Calculated properties

Co<sub>2</sub>NiSi<sub>6</sub> (P-3m1) was studied in PBEsol, where its density of electronic states g(E) within roughly 0.4 eV on either side of the Fermi level equals 0.233 states/eV per atom.

A neutral C vacancy (site 2 of 2) in Nb4C3 (R-3m) (28-atom cell) was studied in r2SCAN, where its density of electronic states g(E) within roughly 0.4 eV on either side of the Fermi level equals 0.433 states/eV per atom.

Within PBEsol, a neutral Bi vacancy in BiPd (P63/mmc) (32-atom cell) is found to have a density of electronic states g(E) within roughly 0.4 eV on either side of the Fermi level of 0.517 states/eV per atom.

TaNbGa6 (P4/mmm) was studied in PBEsol, where its density of electronic states g(E) within roughly 0.4 eV on either side of the Fermi level equals 0.221 states/eV per atom.